With PBEsol, we obtain for Mg3PtAl3Ge2 in P-62m, No. 189 a magnetic moment per atom of 0.00 μB per atom.

Calculations on InZr4Te8 in P-3m1, No. 164 with r2SCAN yield a ρ of 5.27 g/cm³, a decomposition energy ΔE_d (compound minus competing phases) of 22 meV per atom, an atomisation energy per atom of 4.30 eV per atom and a Fermi-level density of states of 0.38 per eV per atom.

Calculations on Sc2MgRh5B2 in P4/mbm, No. 127 with r2SCAN yield a cell volume per atom of 13.4 Å^3/atom.

Calculations on Sr4TiN4 in P-1, No. 2 with HSE06 yield a magnetic moment per atom of 0.00 μB per atom.